When the cubic MgRh₂O₄ (110)/cubic InP (110) heterointerface is calculated with r2SCAN+rVV10 with HSE06 band edges, the VBO (MgRh₂O₄ − InP) is -0.806 eV and the CBO (MgRh₂O₄ − InP) is 0.929 eV.
We ran r2SCAN+rVV10 on CsCl-type HoMg (100) covered by orthorhombic YSi (001) and found that its work of separation W_sep is 1.92 J m-2, its minimum interfacial distance is 2.81 Å and its junction contact potential is 0.190 eV.
When α-CaF₂ (111) covered by face-centered cubic Al (111) is calculated with r2SCAN+rVV10, the minimum interfacial distance is 1.93 Å and the interface dipole (ID) is 1.25 eV.
We ran DFT (r2SCAN) on La8PbGe5 [I-4] and found that its shear modulus G is 29 GPa and its E-modulus is 73 GPa.
When γ-Sr₂GeSe₄ (100) covered by face-centered cubic Au (111) is calculated with r2SCAN+rVV10 (remark: this method failed a lab check: work of separation), the work of separation W_sep is 0.611 J m-2.
We ran r2SCAN+rVV10 on hexagonal GaS (0001) covered by orthorhombic Cu₂GeTe₃ (101) (remark: this method failed a lab check: work of separation) and found that its work of separation W_sep is 0.315 J m-2.
We ran r2SCAN+rVV10 on Na (110)/polar orthorhombic hafnia-structured ZrO₂ (210) and found that its equilibrium interfacial distance d_0 is 1.56 Å.
We ran r2SCAN+rVV10 with HSE06 band edges on the B1 KF (100)/cubic MgS (100) heterointerface, lattice match 2 and found that its VBO (KF − MgS) is -4.50 eV and its CBO (KF − MgS) is 0.0613 eV.
When the a-SiO₂/TaZn interface is calculated with r2SCAN with HSE06 band edges (remark: a learned potential made the glass; doubtful), the Φ_Bp is 5.24 eV.
When a SnSb₂Te₄/ZrS₃ van der Waals heterostructure is calculated with HSE06 with r2SCAN's spin-orbit shift, the calculated band gap of ZrS₃ is 2.01 eV and the calculated band gap of SnSb₂Te₄ is 0.585 eV.
We ran r2SCAN+rVV10 on trigonal BaMg₂Bi₂ (101̄1) covered by scheelite-type CaZnF₄ (101) and found that its work of separation W_sep is 1.09 J m-2, its minimum interfacial distance is 1.94 Å and its interface dipole (ID) is 0.295 eV.
When P63/mmc Nb2AlC(0001) on Ibam SiSe2(100) is calculated with r2SCAN+rVV10, the minimum interfacial distance is 2.49 Å and the interface dipole (ID) is -0.220 eV.